a-SiO2 (1 OH per 6 Si, Si36O75H6 supercell), one Kr atom, energetically preferred site in one glass model, centered 3.48 Å from the nearest atom of the unperturbed network, closest approach Kr–O at 3.50 Å by r2SCAN+rVV10 (remark: not checked against measurements; the glass is a bond-switching model) -> E_sol (vs. free gas, < 0 if bound) -0.36 eV, change in zero-point energy on dissolution 0.01 eV
an adlayer of CH3O on Al/Rh-terminated RhAl(110), 1.01 nm² cell by optB88-vdW//rev-vdW-DF2 (remark: not checked against measurements; the surface itself rearranges) -> average formation energy per adsorbate at a coverage of 7.9 nm⁻², relative to gas-phase CH4, H2O and H2 0.18 eV, average formation energy per adsorbate at a coverage of 8.9 nm⁻², relative to gas-phase CH4, H2O and H2 0.22 eV, average formation energy per adsorbate at a coverage of 9.9 nm⁻², relative to gas-phase CH4, H2O and H2 0.37 eV
monoclinic HfO2, As_{Hf}, M_tot = 1 μ_B at q = -4, M_tot = 0 μ_B at q = -5 by DD-r2SCAN (remark: it has rearranged away from the named sites; one charge is never the lowest (negative U); such values missed their lab check) -> emission linewidth at 0 K for electron capture by the -4 charge state 0.44 eV
diffusion of the interstitial Al along the Σ3 (112)[1-10] symmetric tilt grain boundary in rock-salt TiN by r²SCAN (remark: not checked against measurements) -> E_seg relative to the same defect in bulk TiN (negative = bound) -7.34 eV
low-density a-InGaZnO4 (ρ = 4.75 g/cm³), Zn atom (bonded to 4 O at 1.89 to 2.15 Å), quenched, defect-free, sample ID 1 by HSE06 on r2SCAN geometries (remark: such values missed their lab check; a learned potential made the glass) -> ⁶⁷Zn quadrupolar coupling constant C_Q 30.0 MHz
alpha-Ga2O3 (space group R-3c), interstitial W by HSE06 (remark: a lower state may be missing; spin-orbit coupling matters here, and is left out; less sure for a partly filled d or f shell; a charge may not be stable; the host's gap may be too narrow; this method missed its lab check) -> transition level ε(4+/3+) measured from the VBM 2.98 eV, transition level ε(4+/3+) measured down from the CBM 1.66 eV, transition level ε(3+/2+) measured from the VBM 3.20 eV, transition level ε(3+/2+) measured down from the CBM 1.44 eV
an SnS-type monolayer of SnSe, second-lowest form kept from a search in a 2×2 cell, on the polar form's lattice, space group Cmm2 by r2SCAN+rVV10 (remark: not checked against measurements; only roughly relaxed, and may have returned to the polar or another known form) -> E_tot w.r.t. the polar form 52.00 meV per 4-atom cell, magnitude of the electrostatic potential step across it 0.01 V, height difference h between the uppermost and lowermost atomic planes 2.84 Å
amorphous WO3 with 4.1 × 10¹⁴ OH/cm² (model of W native oxide), inhibitor layer of trimethoxy(propyl)silane (bound by Si(nPr)(OMe)3 + H* → SiC5H13O2* + CH4O), simulation cell cross-section 1.46 nm² by rev-vdW-DF2//r2SCAN+rVV10 (remark: r2SCAN+rVV10 missed its lab check on layers' densities and losses; one patch of a glass that a learned potential made) -> coverage at saturation, defined by site exhaustion or by further molecules gaining over 1.0 eV less than the first 2.0 molecules per nm²